Cu (Fm-3m), W-O pair (W on Cu's site and interstitial O), 108-site supercell, 4.11 Å apart, sharing 1 host neighbour, O beside 6 Cu
functional: RPBE on rescaled r2SCAN geometries
remark: not checked against measurements
binding energy of the complex (positive if association is favoured): 0.079 eV